First-principles data

| Crystal | Space group | System | Theory | Remark | Formation energy (charge +2, Fermi level at VBM) [eV] | Formation energy (charge 0, Fermi level at VBM) [eV] |
|---|---|---|---|---|---|---|
| ZnRh$_{2}$Se$_{4}$ (zinc rhodium selenide) | Fd-3m, No. 227 | $\mathrm{Se_{Zn}}$ defect, under the most favorable growth conditions for the defect | r2SCAN with HSE06 band edges | further charges may be stable | 1.19 | 1.59 |